According to harmonic transition-state theory on optB88-vdW//rev-vdW-DF2, the dissociation of adsorbed SiH3Cl into adsorbed SiH2Cl and H on Ni/Si-terminated NiSi(111) with 6.9 preadsorbed Cl atoms per nm² (A = 1.16 nm²) (remark: the same calculation in rev-vdW-DF2 missed its lab check on clean surfaces' barriers; the layer rearranges into a higher form than its reference, and a lower one may exist) has a log10(k_rev/s⁻¹) at 300 °C, per site at unit coverages of 8.1.

At the DD-PBE0 on HSE06 geometries level, Zr incorporated on the Mg sublattice (ZrMg) in rock-salt magnesium monoxide (charge +1, spin 1/2, about D4h symmetry, nucleus: Zr with 6 O at 2.10 to 2.18 Å, part of the defect and with the most spin) shows a spin density integrated over the atom's Voronoi cell of 0.695 electrons.